Calculated properties

| Crystal | Space group | System | Method | Remark | Substitution energy [eV] |
|---|---|---|---|---|---|
| Ag5Y | F-43m, no. 216 | Pt-for-Ag substitution (6-fold site), sublattice concentration 1/20 | r²SCAN | - | -1.1 |
| NbSiSe | P4/nmm, no. 129 | Ga-for-Si substitution, sublattice concentration 1/8 | rev-vdW-DF2 | doubtful: it includes the strain energy of another functional's geometry | 0.5 |
| Zn7Pt | Fm-3m, no. 225 | Ni-for-Pt substitution, sublattice concentration 1/4 | PBEsol | - | 0.7 |
| GaRu2Y5 | Fmmm, no. 69 | Cd-for-Ga substitution, sublattice concentration 1/4 | GAM | doubtful: it includes the strain energy of another functional's geometry | 0.6 |
| Nb5Se4 | I4/m, no. 87 | Gd-for-Nb substitution (12-fold site), sublattice concentration 1/15 | r²SCAN | - | 0.8 |
| AlInPd2Ba | Cmme, no. 67 | Sr-for-Ba substitution, sublattice concentration 1/6 | r²SCAN | - | -0.2 |
| ZrHfMg2N4 | P2/m, no. 10 | Ga-for-Mg substitution (site 1 of 2), sublattice concentration 1/8 | r²SCAN | - | 3.0 |
| Pt2LaMg2 | P2/m, no. 10 | Sn-for-Mg substitution, sublattice concentration 1/12 | PBEsol | - | -0.2 |
| GaCuBr4 | I-4, no. 82 | Te-for-Br substitution, sublattice concentration 1/20 | r²SCAN | - | 1.7 |
| CoAgAl2 | I-4m2 | Cu substituting for Co, 1 in 9 | PBEsol | - | 0.2 |
| L12 Co3V | - | Fe-for-Co substitution, sublattice concentration 1/24 | PET-OMat-S (machine-learned potential) | - | 0.1 |
| MoSnS2Se2 | P1, no. 1 | Sb-for-S substitution (site 1 of 4), sublattice concentration 1/12 | r²SCAN | doubtful: it includes the strain energy of another functional's geometry | 0.4 |